Calculated properties

N_O in amorphous In-Ga oxide (In:Ga = 3:1), on O site, pre-defect bond distances 1.91 Å to Ga and 2.20/2.21/2.33 Å to In
functional: HSE06
remark: a learned potential made the glass; not checked against measurements, and a related check on crystals missed; one site in one model
(-1/+1) transition level above the valence band: 1.65 eV

non-polar orthorhombic (Pbcn) HfO2 with Al on 12.5% of the cation sites and compensating vacancies on 3.12% of the O sites, with the dopants clustered on neighbouring sites, fully relaxed Hf28Al4O62 supercell
functional: r2SCAN
remark: not checked against measurements
total energy difference with respect to the polar Pca2_1 polymorph: 3.4 meV per formula unit

2L-ZrSe2 (antiparallel, AbC AcB → AbC BaC sliding), ε_xx = ε_yy = +4%, atomic planes listed from the bottom, A/B/C for anions and a/b/c for cations
functional: LDA
remark: not checked against measurements
lattice parameter fixed to that of the isolated monolayer at the same strain: 3.858 Å
change in the electrostatic potential jump, upper minus lower vacuum: -126.6 mV
2D switchable OOP polarization (half the absolute change in dipole moment per area): 0.561 pC/m
barrier to relative in-plane translation of the layers: 12.95 meV per unit cell
E_barrier/A for interlayer sliding: 1.005 meV Å⁻²
maximum interlayer shear stress: 229 MPa

reaction Ir(C2H4)* → Ir* + C2H4* on Ir(111) precovered with 3.9 CO per nm², A = 1.03 nm²
functional: RPBE//rev-vdW-DF2
remark: the clean surface was searched harder than the layer; DFT didn't follow the whole path
ΔE_TS relative to the clean surface (gas-phase reference for both): 0.68 eV

gas-phase oxidative-addition pathway from RhCl(PF3)2 + NH3 to RhH(NH2)Cl(PF3)2
functional: ωB97X-D3(BJ)
q(Rh) (Hirshfeld, product): 0.25 e

W(110), with half a layer of O in threefold hollows (2×1), surface O atom (bonded to 3 W; level with the surface's top heavy atom; one of 8 alike)
functional: RPBE ΔSCF on r²SCAN+rVV10 geometries
remark: its lab check passed, but had no case like this
O 1s core-level binding energy (CLBE, Fermi-level reference, aligned to one measured peak): 530.56 eV

oxygen vacancy near the interface of nitridation-treated SiO2 on the polar surfaces of 4H-SiC, 0.4 Å into the amorphous SiO2 from interface 1, the Si face, (0001), of 4H-SiC against nitrided SiO2, total charge 0, reaction: Si-Si + H2 → Si-H + H-Si
functional: HSE06
remark: one path at one site in one model; may include a change elsewhere in the stack; not checked against measurements
E_TS − E_IS: 1.90 eV
reverse reaction barrier: 2.19 eV
energy change of the reaction (products minus reactants): -0.29 eV

amorphous Al2O3 on bixbyite In2O3(001), O atom (bonded to 4 Al at 1.78 to 2.11 Å; 5.4 Å into the amorphous Al2O3 from the interface) in a stack
functional: HSE06
remark: one small model of the interface
q_O (IAO, ground state): -0.86 e

HfO2 [Pca21, #29], interstitial H diffusion, path: the lowest for long-range travel along one line, charge +1
functional: r2SCAN
remark: a rival form or path lies close; not checked against measurements
migration barrier at a hydrostatic volumetric strain of -1.5%: 0.834 eV
migration barrier at a hydrostatic volumetric strain of +1.5%: 0.818 eV
diffusion barrier at -2% equibiaxial strain in the (001) plane: 0.897 eV
diffusion barrier at +2% equibiaxial strain in the (001) plane: 0.729 eV
diffusion barrier under uniaxial [100] loading, strain -1%: 0.840 eV
diffusion barrier under uniaxial [100] loading, strain +1%: 0.810 eV

gas-phase ion-pair formation e⁻ + LiCp → Li⁺ + Cp⁻ + e⁻
functional: PBE0-D3(BJ)//ωB97X-D3(BJ)
remark: not checked against measurements
0 K thermochemical threshold energy: 7.36 eV

amorphous indium-gallium oxide (1:2 In:Ga), Ga atom (bonded to 5 O at 1.89 to 1.99 Å), defect-free, melt-quenched sample 1
functional: LAK on r²SCAN geometries
remark: such values missed their lab check; a learned potential made the glass
nuclear quadrupole coupling constant C_Q of ⁷¹Ga: 20.2 MHz

Si [Fd-3m, #227], Si primary knock-on atom (PKA), one simulation of a primary knock-on atom with 4 bonds to silicon, 0 K cell of 144 atoms, launched with 15.7 eV roughly 3° off [100] and 52° from head-on toward a bonded neighbor, launch line passing 1.9 Å from the silicon atom 1.4 Å ahead
functional: r²SCAN molecular dynamics
primary knock-on atom (PKA) kinetic energy E_k at a simulation time of 36.44 fs: 5.44 eV
primary knock-on atom (PKA) kinetic energy E_k at a simulation time of 57.27 fs: 0.26 eV
primary knock-on atom (PKA) kinetic energy E_k at a simulation time of 81.84 fs: 0.02 eV

amorphous indium-zinc oxide (1:3 In:Zn), O atom (of a hydroxyl; neighbours Zn at 2.05 Å (which has 4 O), Zn at 2.09 Å (4 O), Zn at 2.13 Å (5 O); H at 0.968 Å; 0.97 Å from the defect) at interstitial H (charge +1; as a hydroxyl; nearest metals Zn at 2.3 Å, Zn at 2.4 Å, Zn at 2.5 Å, Zn at 2.6 Å and Zn at 2.7 Å)
functional: r²SCAN ΔSCF
remark: a learned potential made the glass; without the cell's charged background, about 0.2 eV higher per unit of positive charge
ΔBE(O 1s) relative to the O mean in the defect-free film: 1.42 eV

Si (Fd-3m) with C on 1.56% of the Si sites (7.7×10²⁰ cm⁻³), periodic array of neutral dopants, at the undoped r2SCAN lattice, no spin-orbit coupling
functional: HSE06 on r²SCAN geometries
remark: not checked against measurements
zone-folding-corrected conduction-band group velocity relative to the undoped band's, at the Fermi level that one electron per dopant would give: 0.96
spectral weight of the unfolded conduction band at the level corresponding to one electron per dopant: 90 %
C-derived fraction of the conduction band (CB) at the nominal Fermi level for one electron per impurity: 2.3 %
CB weight on replaced host atom (undoped, at E_F for n = N_dopant): 1.6 %

O(ads) on Rh(111) with an existing CH2CHCH2 coverage of 3.0 nm⁻², A = 1.01 nm²
functional: optB88-vdW//rev-vdW-DF2
remark: the same calculation in rev-vdW-DF2 missed its lab check on clean surfaces
formation energy relative to H2O(g) and H2(g): 0.17 eV
E_ads − E_ads(clean surface), positive if weaker: 0.01 eV

α-PtBi2, structure optimized with r2SCAN, axes chosen so that c > b > a
functional: LAK
remark: without dispersion, so weakly bound layers or chains may lie too far apart
Fermi velocity averaged over the Fermi surface: 5.50 ×10⁵ m/s

Sc3RuC4 [Immm, #71], structure optimized with r2SCAN, axes chosen so that c > b > a
functional: PBEsol + Boltzmann transport with a constant relaxation time
remark: the same calculation in r2SCAN missed its lab check on Hall coefficients for a constant mean free path; the lattice has imaginary phonons at 295 K in one or more functionals; the mean Hall coefficient's sign depends on the scattering that is assumed; so anisotropic that a polycrystal's value can lie far from the mean
ordinary low-field Hall coefficient R_H for B ∥ a at 295 K (negative for electrons): 4.06 ×10⁻¹⁰ m³/C
ordinary low-field Hall coefficient R_H for B ∥ b at 295 K (negative for electrons): 2.89 ×10⁻¹⁰ m³/C
low-field ordinary Hall coefficient R_H at 295 K for B ∥ c: 1.02 ×10⁻¹⁰ m³/C
ordinary ⟨R_H⟩ (295 K, B → 0, orientation average): 2.65 ×10⁻¹⁰ m³/C

a free-standing (011) film of 4 cation layers cut from polar orthorhombic (Pca21) ZrO2, polar axis c, with 3 H2O taken up on each face and 1 × (H⁺ taken off on the positive face and H⁺ added on the negative face) per 38 Å² cell
functional: r²SCAN on r²SCAN+rVV10 geometries
remark: not checked against measurements; some molecules are loosely bound and turn easily; sensitive to the arrangement of H
vacuum level difference between the polar faces (positive minus negative): 0.03 eV

amorphous InGaZnO4 generated with a cooling rate of 270 K/ps, Ga atom (bonded to 4 O; 3.49 Å from the defect) at interstitial H (charge -1; as H on metal; nearest metals Zn at 1.7 Å, In at 1.8 Å, Zn at 2.9 Å, Ga at 3.2 Å and In at 3.4 Å)
functional: LAK on r²SCAN geometries
remark: such values missed their lab check; a learned potential made the glass; usually not the lowest form at this charge; includes a lasting rearrangement of the glass; the sign means little, as η is near 1
nuclear quadrupole coupling constant C_Q of ⁷¹Ga: 10.5 MHz

SiGe (F-43m) at 6.25% Ga occupancy of the Si site (1.5×10²¹ Ga atoms per cm³), chemically ordered alloy, periodic neutral impurities, r2SCAN lattice of the undoped host, spin-orbit coupling neglected
functional: TASK on r²SCAN geometries
remark: the same calculation in HSE06 missed its lab check
m*_opt (holes): 0.320 m₀
ω_p (unscreened): 2.51 eV

gas-phase dissociative electron attachment e⁻ + MoCp2(OMe) → MoCp2⁻ + OCH3
functional: r²SCAN-D4//ωB97X-D3(BJ)
remark: not checked against measurements
0 K thermochemical threshold energy: 2.16 eV

amorphous SiO2 with 4.1 OH per nm², Mo(C6H6)2 adsorbed on a full inhibitor layer of acetic acid (bound by AcOH + OH* → C2H3O2* + H2O; 3.4 per nm²), less one molecule per cell,, 1.45 nm² cell
functional: optB88-vdW//r²SCAN+rVV10
remark: not checked against measurements; a structure isn't fully relaxed; one patch of a glass that a learned potential made; the slab has a lower form
molecular E_ads, negative for exothermic adsorption: -0.79 eV

the reaction SiHI2* → SiI2* + H* on CsCl-type RuSi(110)
functional: non-spin-polarized r²SCAN+rVV10//rev-vdW-DF2 in VASP
remark: the same calculation in rev-vdW-DF2 missed its lab check; these minima needn't be the lowest
forward barrier height from the neighboring reactant-side minimum to the saddle point: 0.524 eV
E_a,rev from the local minimum directly following the TS: 0.232 eV

rutile-type TiO2–ZrO2 superlattice with (100) interfaces, layers 5 and 1 cation planes thick, unstressed P2 cell, in the ideal rutile frame
functional: PBEsol
remark: not checked against measurements; the rutile cell can't hold a distortion that may lower it; functionals disagree on how polar it is; the cell is polar, so this may be a frozen ferroelectric's response; undoped rutile TiO2 comes out much too soft
ionic polarisation (point-charge model, formal valences): 19.8 μC cm⁻²

gas-phase reaction InMe2Ph → InMe2 + Ph
functional: CCSD(T)//PBE0-D3(BJ)
remark: not checked against measurements
DH_298 (bond dissociation enthalpy): 314.6 kJ mol⁻¹

amorphous gallium-zinc oxide (1:1 Ga:Zn), Zn atom (neighbours O at 1.93, 1.97, 1.97 and 2.18 Å; nearest metal Ga at 2.92 Å; 3.25 Å from the defect) at an O vacancy (charge +1; the missing O was bonded to 2 Ga and 1 Zn; nearest metals Zn at 1.9 Å, Ga at 2.1 Å, Ga at 2.3 Å, Ga at 3.2 Å and Zn at 3.2 Å)
functional: r2SCAN
remark: not checked against measurements; a learned potential made the glass; it may ionize in a larger cell; the isotropic part lacks core polarization; this form is never the stable one in HSE06
⁶⁷Zn isotropic hf coupling: 31.0 MHz
principal ⁶⁷Zn HFCC (smallest in magnitude): 29.3 MHz
principal value of A(⁶⁷Zn) with the second-largest magnitude: 30.5 MHz
⁶⁷Zn hyperfine coupling A_zz (largest-magnitude principal value): 33.1 MHz

gaseous TiHCl, name: chlorohydridotitanium
functional: binary-encounter-Bethe (BEB) theory on Hartree-Fock orbitals with an ωB97M-V threshold
remark: not checked against measurements; Hartree-Fock's electronic state may differ from DFT's
peak total electron-impact ionisation cross-section: 7.63 Å²
incident electron energy at maximum ionization cross section: 68 eV

gaseous Rh(cod)⁺, cation of: (1,5-cyclooctadiene)rhodium
functional: ωB97M-V//ωB97X-D3(BJ)
multiplicity of the most stable spin state: 1

antipolar orthorhombic (Pbca) ZrO2 doped with 12.5 cat.% Y, charge-compensated by oxygen vacancies on 3.12% of the O sites, unstressed, disorder represented by a single Zr28Y4O62 quasirandom cell
functional: LDA
smallest pseudocubic lattice constant: 5.050 Å
b_pc (a_pc ≤ b_pc ≤ c_pc): 5.092 Å
long-axis lattice parameter of the pseudocubic cell: 5.188 Å

antipolar orthorhombic (Pbca) Hf0.5Zr0.5O2 doped with 12.5 cat.% Yb, charge-compensated by oxygen vacancies on 3.12% of the O sites, unstressed, disorder represented by a single Hf14Zr14Yb4O62 quasirandom cell
functional: r²SCAN+rVV10
remark: not checked against measurements
total energy difference with respect to the polar Pca2_1 polymorph: -2.7 meV per formula unit

amorphous 1:2:1 indium-gallium-zinc oxide, O atom (neighbours Ga at 1.85 Å (which has 4 O), Ga at 1.87 Å (4 O), Zn at 1.99 Å (3 O); 2.55 Å from the defect) at an O vacancy (charge 0; the missing O was bonded to 1 In, 2 Ga and 1 Zn; nearest metals In at 1.4 Å, Ga at 1.8 Å, Zn at 2.5 Å, Ga at 2.5 Å and Ga at 3.5 Å)
functional: HSE06 on r²SCAN geometries
remark: such values missed their lab check; a learned potential made the glass
¹⁷O QCC (C_Q): 6.18 MHz
quadrupolar asymmetry parameter η_Q: 0.30

WO3 [P21/c], interstitial B
functional: r2SCAN
remark: this charge state isn't settled
shortest B–O separation, defect charge +2: 1.36 Å